Computed values

Ni2AsI [P-6m2], (11-20) surface, 3.7 Å film by LDA => workfunction 4.47 eV
TaAs, film, in (100) orientation,, ca. 9 Å thick by SCAN => workfunction 4.85 eV
orthorhombic ordered W$_{0.5}$Mo$_{0.5}$Si$_2$(010) surface [No. 65], film thickness 15.7 Å by GGA-PBE => workfunction 4.46 eV
hexagonal FeCo$_3$(11-20) surface [No. 187], film thickness 4.9 Å by GGA-PBEsol (remark: doubtful: the cells may differ in a second way, such as a distortion that only some of them made, so their differences needn't come from the stated change) => workfunction 4.41 eV
cuprostibite (Cu$_2$Sb), (100) surface plane, film thickness 6.1 Å by revPBE => workfunction 4.48 eV
WRu [R-3m], (11-20) surface, 8.3 Å film by r2SCAN+SOC => workfunction 4.27 eV
B2 IrAl [Pm-3m], (110) surface, 19.0 Å film by GGA-PBE => workfunction 4.88 eV
MnP-type CrP(100) surface, film thickness 5.3 Å by r²SCAN (remark: doubtful) => workfunction 5.04 eV
hcp In(0001) surface, film thickness 7.9 Å by LDA => workfunction 4.29 eV; vs measured: In (phase not stated): work function 4.12 eV (polycrystal or average over low-index faces)
cubic Li$_2$AuGa(110) surface [No. 216], film thickness 6.5 Å by AM05 => workfunction 3.43 eV
NiAs-type CrSb(10-10) surface, film thickness 13.5 Å by LDA => workfunction 4.94 eV
tetragonal RuAl$_2$(100) surface [No. 139], film thickness 12.5 Å by r²SCAN => workfunction 4.28 eV